Formula; Case; Theory; Remark; Imaginary wavenumber with the rest of the glass held still [cm-1]; Distance from the attacked Si to the leaving C [Å]; Distance from the attacked Si to the molecule's Br [Å]; Distance from the molecule's Br to the transferred H [Å]; Distance from the leaving C to the transferred H [Å]
OSG (SiCOH) with one methyl group per Si atom (modeled as Si22C22O33H66); reaction Si-CH3 + HBr → Si-Br + CH4 of one molecule with one Si-CH3 bond, at one 1.84 Å bond picked as typical, with the attacked Si bonded to O at 1.62, O at 1.63, O at 1.63 and C at 1.84 Å, and the leaving C to 3 H and 1 Si at angles of 111°, 111° and 111° to the bond, at the transition state; r2SCAN+rVV10; the glass is a bond-switching model; 236; 2.25; 3.00; 2.04; 1.20